DFT results

formula, space group, case, functional, remark, result, experimental value
hexagonal MoP, -, -, PBEsol, -, DOS near EF (about ±0.2 eV) 0.383 states/eV per atom; average vF 6.331 10⁵ m/s, -
VTaC₂, No. 123, "(110) facet, 10.8 Å film", r2SCAN, -, work function φ 3.81 eV, -
TaS, No. 187, "(11-20) facet, 6.5 Å film", BLYP, -, DOS near EF (about ±0.2 eV) 0.685 states/eV per atom, -
TiN, -, "(001) facet, 12.7 Å film", RPBE, doubtful: it includes the strain energy of another functional's geometry, specific surface energy 0.96 J/m², -
Pb₂Si₃Ge₅, No. 119, "point defect P_Ge (site 1 of 3), 4% P", PBEsol, -, "lattice parameter a 4.095 Å; cell parameter along the c axis 29.61 Å; ⟨dNN⟩ (dopant site, 4-fold coordination) 2.520 Å; lattice volume change on a per-atom basis -0.269 %", -
CrSi2-type TaGe₂, -, "(0001) facet, 11.2 Å film", PET-MAD-S 1.6 (machine-learned potential), -, specific surface energy 1.68 J/m², -
AlGaInAs₃, No. 156, "(11-20) facet, 4.1 Å film", PET-OMat-S (machine-learned potential), -, specific surface energy 0.43 J/m², -
Cd4TeSe3, P-43m, -, PBE, -, E_form -0.57 eV per atom, -
Ti₂CSn MAX phase, -, "point defect Ge_Sn, under +1.6% of biaxial strain in the (0001) plane (on the ordered crystal's own axes), 1 in 8", r2SCAN+D3(BJ)+SOC, doubtful: it includes the strain energy of another functional's geometry, substitutional energy -0.09 eV, -
SrZn2As2, P-3m1, "(11-20) surface, 8.5 Å film", PBE, -, electron affinity χ 3.11 eV, -
Pb₅Se₃Te₂, No. 12, "(110) facet, 8.3 Å film", PBEsol, -, E_vac − E_VBM 4.70 eV, -
SiGe₇, No. 215, "point defect V_Ge⁰ (next to 4 Ge), 64-atom cell, Ge-rich", MACE-MPA-0 (machine-learned potential), -, formation energy E_f 1.88 eV, -
CuNb, No. 194, -, PET-OMat-S (machine-learned potential), -, E_form 0.58 eV per atom, -
phenacite-type Ge₃N₄, -, "point defect C_N (site 1 of 2), 12.5% C", PBEsol+D3(BJ), -, calculated widest band gap in the vicinity of the Fermi level 0.937 eV; calculated energy of the lowest unoccupied state relative to the highest occupied state 0.000 eV, -
wurtzite SnC, No. 186, -, GLLB-SC, -, calculated smallest direct gap 1.618 eV, -
Mo₂SeTe₃, No. 25, "point defect Sb_Te (site 1 of 3), 1 in 12", rev-vdW-DF2, -, "lattice parameter a 3.464 Å; cell parameter along the c axis 6.008 Å; ⟨dNN⟩ (dopant site, 3-fold coordination) 2.776 Å; lattice volume change on a per-atom basis -0.894 %", -
Ti₆CN₅, No. 12, "(100) facet, 9.0 Å film", PBEsol, -, work function φ 2.92 eV, -
W₃TaSi₈, No. 69, "point defect Ga_Si (next to 5 Si and 5 W), 1 in 16", WC, doubtful: it includes the strain energy of another functional's geometry, substitutional energy 0.73 eV, -
SnCa₂Ge, No. 38, "point defect In_Sn, 12.5% In", PBEsol, -, DOS near EF (about ±0.4 eV) 0.438 states/eV per atom, -
alpha-MoCl3, C2/m, -, HSE06@PBE, -, net magnetization 0.25 μ_B/atom, -
Ga₂AlP₃, No. 36, -, PBE0@PBE, -, calculated smallest direct gap 3.034 eV, -
AlGa₄P₂As₃, No. 8, "point defect Ge_As (site 2 of 3), 1 in 9", r2SCAN+D3(BJ), doubtful: it includes the strain energy of another functional's geometry, substitutional energy 1.49 eV, -
SnSi₄C₂Ge₃, No. 8, "point defect Geᵢ⁰, 30-atom cell", r2SCAN, -, maximum host-atom displacement 1.414 Å, -
Sn2SSe2Te, Pm, "sheet, 1 layer", r2SCAN+D3(BJ), -, mean nearest-neighbour (NN) spacing 2.681 Å; out-of-plane distance between the outermost atoms 3.409 Å; lattice parameter a 3.869 Å; length of lattice vector b 6.636 Å, -
Zr2O2TeS, P21, "N substituting for S, 1 in 4", PBE, doubtful, total spin magnetic moment of the cell 0.349 μ_B; largest atomic spin magnetic moment 0.067 μ_B, -
AlCuSi₂N₄, No. 82, "point defect In_Al, 1 in 4", PBE, -, substitutional energy 3.43 eV, -
MoWTe₄, No. 11, -, r2SCAN+D3(BJ), -, lattice parameter a 6.296 Å; length of lattice vector b 3.498 Å; cell parameter along the c axis 14.13 Å; density ρ 8.442 g/cm^3; mean nearest-neighbour (NN) spacing 2.738 Å; cell angle beta (conventional cell) 92.73 °, -
PtHfSi₂, No. 31, "(100) facet, 8.2 Å film", PBE, -, mean nearest-neighbour (NN) spacing 2.549 Å; slab thickness between the outermost nuclei 6.435 Å; smallest interatomic separation 2.482 Å, -
CdSrF₄, No. 166, "point defect S_F (4-fold site), 1 in 16", PBEsol, -, total spin magnetic moment of the cell 1 μ_B; largest atomic spin magnetic moment 0.530 μ_B, -
MoWSSe₃, No. 156, -, HSE06@PBE, -, calculated widest band gap in the vicinity of the Fermi level 1.303 eV; calculated energy of the lowest unoccupied state relative to the highest occupied state 1.303 eV, -
L12 ZnPt₃, -, -, PBEsol, -, lattice parameter a 3.869 Å; density ρ 18.65 g/cm^3; mean nearest-neighbour (NN) spacing 2.736 Å; smallest interatomic separation 2.736 Å, "a = 3.89 Å (L1_2, stable below about 800 C)"
ZrHf, No. 187, "point defect Hf_Zr⁰, 36-atom cell, Hf-rich", MACE-MPA-0 (machine-learned potential), -, formation energy E_f 0.00 eV, -